crystal & space group & case & measured & theory & CBM depth below vacuum [eV] \\
\hline
tetragonal ordered Cs$_{0.5}$Rb$_{0.5}$Cl(110) surface & No. 123 & 6.7 Å film & - & HSE06@PBE & 0.95 \\
monoclinic Pb6 S5 Se1(010) surface & No. 12 & 19.2 Å film & - & GGA-PBE & 4.06 \\
alpha-MoO3 & Pnma & sheet, 2 layers & MoO3 (Pnma): electron affinity = 6.4 eV & rev-vdW-DF2 & 6.99 \\
body-centered tetragonal zinc oxide(100) surface & - & 11.0 Å film & ZnO (P63mc): electron affinity = 4.2 eV (approximate value) & GGA-PBE & 4.62 \\
rhombohedral Al1 As1 In1 P1(11$\bar{2}$0) surface & No. 160 & 10.1 Å film & - & HSE & 4.12 \\
rhombohedral aluminum sulfide(0001) surface & No. 167 & 8.2 Å film & - & DFT-LDA & 4.89 \\
tetragonal As3 Ga1 In2(100) surface & No. 119 & 8.3 Å film & - & DFT-LDA & 4.25 \\
monoclinic O5 Ta1 V1(010) surface & No. 11 & 5.6 Å film & - & DFT-LDA & 5.21 \\